Calculated properties

With DFT (r2SCAN), we obtain for N on O's site in amorphous InGaZnO4 (charge 0, with N bonded to Ga at 1.90 Å, Ga at 1.93 Å, In at 2.27 Å) (remark: a learned potential made the glass) an atoms-in-molecules (AIM) charge on that nitrogen atom of -1.13 e.